Simulation summary

formula; symmetry; system; experiment; method; remark; work function [eV]
YCuAs2; I4/mmm; (100) facet, 3.9 Å thick film; -; DFT (r2SCAN); -; 4.1
Mg7Sn; I4/mmm; (100) facet, 6.7 Å thick film; -; optB88-vdW; -; 3.2
NbPd4; I4/m; (100) facet, 6.2 Å thick film; -; WC; -; 4.3
Pd7Au3; C2/m; (110) surface, 7.6 Å film; -; DFT-PBEsol; -; 5.2
ZrCoGe; P4/nmm; (100) surface, 7.6 Å film; -; DFT-PBEsol; -; 4.0
CaLa2P; -; slab model of the (11-20) surface, around 8 Å in thickness, indices relative to the ordered structure's axes, outermost Ca exchanged for Mg; -; hybrid DFT (HSE06); doubtful: this k-mesh is coarse for a metal; 2.7
Cu; R-3m; (0001) surface, 12.4 Å film; Cu (Fm-3m): work function 4.7 eV (approximate value, photoelectric); DFT-PBEsol; doubtful: the k-mesh, or the interpolation on it, may be too coarse; 5.0
RhCoP; P4/nmm; (101) surface, 9.0 Å film; -; DFT (LDA); -; 4.6